- gaseous SiF4, name: silicon tetrafluoride: CCSD(T)//ωB97X-D3(BJ) (remark: the ion is at best metastable) AEA -0.51 eV
- single ruthenium adatom on Mo(110) whose surface layer is a quarter Ta: RPBE (remark: not checked against measurements; the added element's arrangement is assumed) surface migration energy by the hopping mechanism, easiest direction 0.821 eV
- bare Pt(111) surface, one impact of a neutral 6.8 eV Xe atom, impact at 45° to the surface normal on a slab at 0 K, incoming line at perpendicular distances of 1.59 and 1.69 Å from two uppermost Pt atoms, depth positive below the highest host atom and negative above: r2SCAN molecular dynamics (remark: one trajectory, not a mean) Ek(slab) after 1.3 fs 0.00 eV, Ek(slab) after 24 fs 0.00 eV, Ek(slab) after 44.4 fs 0.00 eV, Ek(slab) after 64.9 fs 0.00 eV, Ek(slab) after 85.8 fs 0.02 eV, Ek(slab) after 108.6 fs 0.26 eV
- dissociation of gaseous MnCl(CO)2 into MnCl(CO) and CO: r2SCAN-D4//ωB97X-D3(BJ) (remark: not checked against measurements) 0 K bond dissociation energy 0.86 eV
- Ta((CH3)3CNH)(NH2) adsorbed on N-terminated ε-TaN(10-11): rev-vdW-DF2 maximum Ta-N bond length within the adsorbate 2.18 Å, length of the C–N bond in the adsorbed state 1.51 Å
- gaseous N2F2, name: difluorodiazene: ωB97X-D3(BJ) bond length r(N-F) 1.372 Å, separation between the nitrogen atoms 1.211 Å
- threefold-coordinated Ge atom with one dangling bond and three Ge neighbours, near the interface between GeO2 and Ge(001) (model no. 2), 0.2 Å into the Ge from interface 2, total charge 0, reaction: Ge• + H2 → Ge-H + H: HSE06 hybrid DFT (remark: one path at one site in one model; the released atom ends up bonded, not free; not checked against measurements) forward energy barrier 1.44 eV, activation energy for the reverse reaction, Ea,r 1.30 eV, ΔE = E_final − E_initial 0.14 eV
- bare CoSi2(111), ending in a Si-Co-Si trilayer versus amorphous SiO2 with 4.1 OH per nm², initial uptake of HfCl4 with no inhibitor, precursor at 10 Pa: transition-state theory on optB88-vdW//r2SCAN+rVV10 (no better than guessing on published processes) (remark: r2SCAN+rVV10 missed its lab check on sticking probabilities; first steps on ideal surfaces, not a film's selectivity; one patch of a glass that a learned potential made; the limits are for a further step that takes 1 s or no time; the slab has a lower form; this approach missed its lab check on selectivity; uptake on CoSi2(111) may be too high) lower limit of log10 of the uptake rate on CoSi2(111) over that on SiO2 at 150 °C -6.7, lower limit of log10 of the uptake rate on CoSi2(111) over that on SiO2 at 250 °C -8.7, lower limit of log10 of the uptake rate on CoSi2(111) over that on SiO2 at 350 °C -9.9, log10 of the CoSi2(111)/SiO2 uptake rate ratio, upper limit, at 150 °C 0.0, log10 of the CoSi2(111)/SiO2 uptake rate ratio, upper limit, at 250 °C 0.0, log10 of the CoSi2(111)/SiO2 uptake rate ratio, upper limit, at 350 °C 0.0
- free-standing ZrO2 slab (parent phase: antipolar orthorhombic Pbca, orientation: (100), cation layers: 6), reference cell for hkl: 10.1 × 5.3 × 5.1 Å, adsorbate loading per face: 1 H2O per 27 Å²: r2SCAN+rVV10 (remark: not checked against measurements) mean cation–OH bond distance for 2-fold coordinated OH at the surface 2.11 Å, average net charge from Bader analysis of surface OH attached to 2 metal centers -0.67 e
- Li interstitial in hydrogenated amorphous silicon nitride (a-SiN:H, 20 at.% H), charge state q = 0, arithmetic mean over cells: r2SCAN meta-GGA (remark: not checked against measurements; the glass is a bond-switching model; charge or spin leaves the guest in some cells; the guest binds to a flaw of the glass in some cells) energy barrier to migrate 10 Å from the most stable site 1.16 eV
- uncovered TiN(100) surface, reaction HfCl3* → HfCl2* + Cl* (further dissociation; following HfCl4 → HfCl3* + Cl*; the grafted Hf is bonded to one N of the surface), in-plane supercell area 1.16 nm²: rev-vdW-DF2//r2SCAN+rVV10 (remark: not checked against measurements; a lower path may exist) backward reaction barrier 0.14 eV
- gas-phase dissociative electron attachment e⁻ + AsMe2(iPr) → AsMe2 + iPr⁻: CCSD(T)//ωB97X-D3(BJ) (remark: not checked against measurements) 0 K thermochemical limit for the reaction 2.82 eV
- 0.25 ML O(hcp)/Ru(0001)-(2×2), Cl atom (bonded to 3 Ru of the surface) of reacted MoCl5 (split into Cl4Mo (on Ru) and Cl (on Ru)), surface coverage 0.99 nm⁻²: r2SCAN on r2SCAN+rVV10 geometries (remark: other products may be lower) Bader atomic charge q(Cl) in the electronic ground state -0.41 e, Cl Bader charge (core-hole state, incl. hole charge) 0.01 e, adsorbate's uptake of Bader electrons in response to core ionisation (overstates the charge transfer) 0.65
- low-density non-crystalline SiO2, one H2 molecule, site of lowest insertion energy in one supercell, nearest atom of the unperturbed glass 3.11 Å from its center, tightest contact H–O 2.87 Å: r2SCAN+rVV10 (remark: not checked against measurements; the glass is a bond-switching model) incorporation energy relative to the isolated gas species (negative if bound) -0.12 eV, zero-point vibrational energy (ZPVE) correction to the solution energy 0.05 eV
- reaction RuO2Br2(g) + e⁻ → RuO2Br(g) + Br⁻(g): ωB97M-V//ωB97X-D3(BJ) (remark: not checked against measurements) 0 K thermochemical limit for the reaction -1.47 eV
- CH3CH(CH3)NCHCH* dissociation into CH3CH(CH3)N* and C2H2* on the Ni/Si-terminated NiSi(111) surface: optB88-vdW//rev-vdW-DF2 (remark: not checked against measurements) energy of reaction with all species adsorbed separately -0.10 eV